When Zr_Hf-W_Hf in monoclinic HfO2 (space group P21/c, monoclinic) (charge +1, spin 1/2, about C1 symmetry, nucleus: Hf with 7 O at 2.04 to 2.23 Å, 3.42 Å from the atom with the most spin) is calculated with HSE06 hybrid DFT (remark: hardly checked against measurements for such a metal; the isotropic part lacks core polarization), the ¹⁷⁷Hf isotropic hyperfine parameter a_iso is 26.6 MHz and the dipolar ¹⁷⁷Hf hyperfine coupling constant T (A∥ = a_iso + 2T) is 1.03 MHz. When N_O-Al_Zr in hafnium zirconium oxide HfZrO4 (space group Pc, monoclinic) (polar orthorhombic phase, Hf and Zr in alternate (001) planes, charge +3, spin 1/2, on the O site with 1 Hf and 2 Zr at a mean 2.11 Å, about C1 symmetry, nucleus: Hf with 7 O at 2.06 to 2.30 Å, 3.1 Å from the atom with the most spin) is calculated with HSE06 hybrid DFT (remark: the isotropic part lacks core polarization), the ¹⁷⁷Hf isotropic hyperfine parameter a_iso is 19.9 MHz and the dipolar ¹⁷⁷Hf hyperfine coupling constant T (A∥ = a_iso + 2T) is 2.80 MHz.